1. Cu4ZnCdGe2Te8 (C2): HSE06 (remark: doubtful: it includes the strain energy of another functional's geometry) E_mix (ref. Cu2CdGeTe4 and Cu2ZnGeTe4, both C2) 2.442 meV/atom